{"formula": "LiTcO4", "sg": "Cmcm", "xc": "r2SCAN meta-GGA", "calculated direct gap E_g^dir [eV]": 3.45}
{"formula": "KMoO6V", "sg": "Pnma, No. 62", "xc": "r2SCAN meta-GGA", "calculated direct gap E_g^dir [eV]": 3.26}
{"formula": "Ag2I6RbTl", "sg": "P1, No. 1", "xc": "HSE06 hybrid DFT", "calculated direct gap E_g^dir [eV]": 1.70}
{"formula": "B3O6Y", "sg": "C2, No. 5", "case": "no spin", "xc": "r2SCAN meta-GGA", "calculated direct gap E_g^dir [eV]": 5.71}